DFT results

## Ba2YAg3Bi4 (P-4m2, No. 115)
r2SCAN+rVV10 results
reflectance (λ = 450 nm): 45 %
reflectance (λ = 550 nm): 38 %
reflectance (λ = 633 nm): 40 %
reflectance (λ = 650 nm): 40 %